DFT results

## PtGeS3 (space group Pmma)
r2SCAN meta-GGA results
electron effective mass m*: 0.31 m_0

## orthorhombic CaGe$_{2}$O$_{5}$
r2SCAN meta-GGA results
electron effective mass m*: 0.34 m_0

## potassium calcium iodide (space group No. 161)
r2SCAN+rVV10 results
electron effective mass m*: 1.25 m_0

## Li$_{2}$TlBO$_{3}$ (space group No. 59)
r2SCAN meta-GGA results
electron effective mass m*: 0.54 m_0